According to ωB97M-V//ωB97X-D3(BJ), the reactant complex of the gas-phase protolysis Co(acac)2 + CH3OH → Co(CH3O)(acac) + Hacac (quartet; Hacac: acetylacetone (enol), acac: acetylacetonate) (remark: not checked against measurements) has an enthalpy change from the free reactants at 298 K of -33.8 kJ mol⁻¹.

According to rev-vdW-DF2, Si at a subsurface interstitial site of Al-terminated θ-CuAl2(001) (1.4 Si atoms/nm², lowest-energy site 2.15–5 Å below the surface) (remark: metastable, as a structure with a displaced host atom lies lower) has a vertical position of Si above the clean surface's outermost atoms of -4.55 angstrom, a nearest-neighbor Si–Al distance of 2.42 angstrom, a nearest-neighbor Si–Cu distance of 2.60 angstrom and a Bader charge on Si of -1.64 e.

At the r2SCAN meta-GGA level, Pb segregated at the Σ9 (114)[1-10] symmetric tilt grain boundary in bcc Mo (solute coverage of one atom per 0.84 nm²) (remark: only its sign was checked against measurements) shows a free-surface minus interface segregation energy per solute atom (Rice-Wang, negative = embrittling), with the solute at its as-cleaved surface site of -1.78 eV and a solute-induced change in work of separation, without solute migration to a more stable surface site of -0.34 J m⁻².

According to PBEsol on r2SCAN geometries, Cr substituting for Ru at the (110) antiphase boundary in ruthenium monoaluminide (RuAl) (Pm-3m, cubic) (shift vector 1/2[1-11], laterally offset from the ideal fault structure) (remark: not checked against measurements) has a segregation energy at the site closest to the fault plane (negative = bound) of -0.083 eV and a segregation energy on the site near the fault that is lowest in r2SCAN but not in this method, negative if bound of -0.035 eV.

According to r2SCAN meta-GGA, Al2S2Se monolayer, α-In2Se3 structure, sulfur-aluminum-sulfur-aluminum-selenium from the bottom (AbBaC-stacked polar form on its own relaxed lattice, the reference polar form having its fourfold metal below) (remark: not checked against measurements) has a ΔE_tot w.r.t. the polar polymorph of 4.48 meV per 5-atom cell.

According to scalar-relativistic r2SCAN, an isolated Lu⁰–Hg⁰ atom pair (lowest electronic state found, positive when Hg carries the partial positive charge) has a μ at 2.8 Å separation of -0.84 D.

According to r2SCAN on r2SCAN+rVV10 geometries, an O atom (bonded to H and C, and to Si of the surface) of intact adsorbed iPrOH on Si0.5Ge0.5(100)-p(2×2) (clean, asymmetric-dimer model) (θ = 0.82 nm⁻²) (remark: one random arrangement of the alloy) has a Bader atomic charge q(O) in the electronic ground state of -1.28 e, an atoms-in-molecules (AIM) charge on O with the core vacancy present and its charge counted of -1.06 e and a number of electrons gained by the adsorbate on core-hole formation from Bader analysis, which overestimates the charge transfer of 0.24.

At the r2SCAN meta-GGA level, a Ga atom (bonded to 5 O at 1.84 to 1.99 Å) in amorphous In-Ga oxide (In:Ga = 1:5) (defect-free, quenched sample 7) (remark: such values missed their lab check; a learned potential made the glass) shows a ⁷¹Ga QCC (C_Q) of -10.5 MHz and an electric-field-gradient (EFG) asymmetry η of 0.24.

According to r2SCAN+rVV10//rev-vdW-DF2, the reaction HCHO* → HCO* + H* on Ru(0001) precovered with 1.9 (EtCp) per nm² (1.59 nm² cell) (remark: the same calculation in rev-vdW-DF2 missed its lab check on clean surfaces' barriers) has a barrier height from the adsorbed reactant to the transition state of 0.12 eV.

According to r2SCAN meta-GGA, Ca on Al's site next to Zr on Al's site in alpha-Al2O3 (R-3c) (in its lowest form at each charge) (remark: not checked against measurements) has a transition level ε(0/−) measured from the VBM of 5.79 eV, a pressure coefficient of the (0/-1) transition level relative to the valence band maximum of 15 meV/GPa and a pressure coefficient of EC − ε(0/-1) of 35 meV/GPa.

At the r2SCAN meta-GGA level, an In atom (bonded to 6 O; 2.89 Å from the defect) at an O vacancy holding one H (charge -1; as H on metal; the missing O was bonded to 2 Ga and 1 Zn; nearest metals Ga at 1.5 Å, Ga at 1.5 Å, Zn at 2.0 Å, Zn at 3.8 Å and In at 3.8 Å) in InGaZnO4 in the amorphous state (remark: such values missed their lab check, which had only other elements; a learned potential made the glass; metals trap two of the electrons, and in HSE06 such forms are almost never as stable as charge +1) shows a nuclear quadrupole interaction constant C_Q(¹¹⁵In) of 155 MHz and an electric-field-gradient (EFG) asymmetry η of 0.68.

At the RPBE//r2SCAN+rVV10 level, the reaction Pd(CF3COO)* + Cl* + CF3COOH(g) → Pd(CF3COO)2* + HCl(g) at a top Pd atom (originally bonded to 4 Cl) on α-PdCl2 (110) (1.55 nm^2 surface supercell) (remark: not checked against measurements) shows an energy of reaction for ligand uptake of 0.60 eV.

At the r2SCAN meta-GGA level, an In atom inserted into amorphous Ir45Ta55 (largest-void insertion with ionic relaxation, mean of the per-site values) (remark: this method missed its lab check; a learned potential made the glass; single hops understate the barrier to diffusion) shows a single-hop diffusion barrier, easiest hop of 1.65 eV.

According to RPBE, Ru in an interstitial position paired with an Al vacancy in Ni2Al3 (P-3m1, trigonal) (vacancy on the 2d Al site, in a hole beside the vacant site) (remark: not checked against measurements) has a formation energy relative to that of Ru on Al's site, at the 2d Al site of -0.16 eV, a ΔEf relative to the most stable Ru site (Ni-rich limit set by E_f = 0 for a native defect) of 2.06 eV, a ΔEf relative to the most stable Ru site (Al-rich limit set by E_f = 0 for a native defect) of 2.90 eV and a formation energy relative to the most stable Ru site, at the midpoint of the chemical potential range of 2.36 eV.

At the r2SCAN+rVV10 on r2SCAN geometries level, an La atom inserted into amorphous Nb2O5 (Fermi energy at midgap) (remark: not checked against measurements; a learned potential made the glass) shows a stable charge state q of 3 e.

At the rev-vdW-DF2 level, the reaction Si3H8* → SiH3SiH2* + SiH3* on Si-terminated tetragonal WSi2(112) precovered with 4.0 N(CH3)2 per nm² (1.24 nm² cell) (remark: not checked against measurements) shows a ΔE of reaction with adsorbates at infinite separation of -0.59 eV.